Computed values

| compound | case | method | remark | result |
|---|---|---|---|---|
| amorphous La₂O₃-doped HfO₂ (4.2 mol% La₂O₃) | - | r2SCAN+rVV10 | a learned potential made the glass | harmonic heat capacity (500 K) 0.320 J/(g K); harmonic heat capacity (600 K) 0.330 J/(g K) |
| amorphous Nb₂O₅-TiO₂ (molar ratio 52.7:47.3) | - | r2SCAN+rVV10 | a learned potential made the glass; this method failed its lab check; its conductivities tend to be low | Allen-Feldman thermal conductivity (600 K) 1.00 W/(m K) |
| amorphous Y39Si37Sr24 oxide | - | r²SCAN | a learned potential made the glass | formation energy -3.393 eV/atom |
| amorphous Se₅₂Ge₂₈As₁₀Si₁₀ | - | r2SCAN+rVV10 | a learned potential made the glass; its conductivities tend to be high | Cahill-Pohl minimum thermal conductivity at 300 K 0.33 W/(m K); Cahill-Pohl minimum thermal conductivity at high temperature 0.33 W/(m K); longitudinal speed of sound 2.60 km/s; transverse speed of sound 1.48 km/s |
| amorphous O₆₀Y₄₀ | Agᵢ defect | HSE | this method missed its lab check; a learned potential made the glass; only 2 of 5 sites gave a value | standard deviation over sites of the vertical level above valence band (charge +1 to 0) 0.50 eV |
| amorphous Ge₅₀Se₂₁Te₁₅Si₁₄ | - | r2SCAN+rVV10 | a learned potential made the glass | harmonic heat capacity (100 K) 0.210 J/(g K); harmonic heat capacity (150 K) 0.257 J/(g K); harmonic heat capacity (200 K) 0.282 J/(g K); harmonic heat capacity (250 K) 0.297 J/(g K); harmonic heat capacity (300 K) 0.305 J/(g K); harmonic heat capacity (400 K) 0.315 J/(g K) |
| amorphous Al₂O₃-TiO₂ (molar ratio 33.3:66.7) | - | r2SCAN+rVV10 | a learned potential made the glass; this method failed its lab check; its conductivities tend to be low | Allen-Feldman thermal conductivity (600 K) 1.64 W/(m K) |
| amorphous Si69Al31 oxide | - | r²SCAN | a learned potential made the glass | static dielectric constant 4.608 |